Calculated properties

We ran r²SCAN on HSE06 geometries on a tantalum–yttrium defect pair (Ta(Zr)–Y(Zr)) in monoclinic ZrO2 (P2_1/c, No. 14) (charge +1, spin 1/2, about C1 symmetry, nucleus: O with 3 Zr at 2.03 to 2.18 Å, 2.77 Å from the atom with the most spin) and found that its ¹⁷O quadrupole coupling constant is -1.49 MHz and its net unpaired spin inside the atomic Voronoi polyhedron is 0.075 electrons.

When a zinc–zinc defect pair (Zn(Al)–Zn(Al)) in sapphire (Al2O3) (charge -1, spin 1/2, about C1 symmetry, nucleus: O with 3 Al at 1.82 to 1.95 Å and 1 Zn at 2.15 Å, 2.78 Å from the atom with the most spin) is calculated with DD-PBE0 on HSE06 geometries (remark: HSE06, which gave the structure, may spread the hole too far; the sign means little, as η is near 1), the ¹⁷O quadrupole coupling constant is 1.39 MHz.

We ran r²SCAN on HSE06 geometries on a nitrogen–titanium defect pair (N(O)–Ti(Hf)) in monoclinic HfO2 (charge +2, spin 1/2, on the O site with 3 Hf at a mean 2.08 Å, about C1 symmetry, nucleus: O with 1 Ti at 1.93 Å and 2 Hf at 2.13 to 2.20 Å, 2.46 Å from the atom with the most spin) and found that its ¹⁷O quadrupole coupling constant is -1.68 MHz and its net unpaired spin inside the atomic Voronoi polyhedron is 0.063 electrons.